SrBi2S4 (space group Cmcm, No. 63) by r2SCAN+rVV10 => ∂Eg/∂p -14.5 meV/GPa, calculated band gap volume deformation potential 0.92 eV, calculated dE_g^dir/d ln V 0.92 eV, bulk modulus B 63.0 GPa